Computed values

| compound | system | theory | remark | base-10 logarithm of the per-site reverse rate constant in s⁻¹ at 300 °C and unit coverages |
|---|---|---|---|---|
| HCOOH(ads) → HCOO(ads) + H(ads) on Mo(110) at an O precoverage of 6.2 nm⁻² | 1.12 nm² surface supercell | harmonic transition-state theory on optB88-vdW//rev-vdW-DF2 | the same calculation in rev-vdW-DF2 missed its lab check on clean surfaces' barriers; the barrier may be too high, as the path starts above the reactants' lowest state | -0.1 |
| reaction Ru(C2H5)Cp(CO)* → Ru(C2H5)(CO)* + (Cp)* on Ru(10-11) | - | harmonic transition-state theory on r²SCAN+rVV10//rev-vdW-DF2 | the same calculation in rev-vdW-DF2 missed its lab check on barriers; the barrier may be far too high, as the path may not begin at the reactant's lowest pose; the path may not begin at the reactant's pose | 0.1 |
| surface reaction MoCl₂(ads) + H(ads) → MoCl(ads) + HCl(ads) on Si-terminated hexagonal MoSi₂(101̄1) | - | harmonic transition-state theory on r²SCAN+rVV10//rev-vdW-DF2 | the same calculation in rev-vdW-DF2 missed its lab check on barriers; the saddle is only one stage's, and another may be higher; the path may not begin at the reactant's pose; DFT didn't follow the whole path | 11.3 |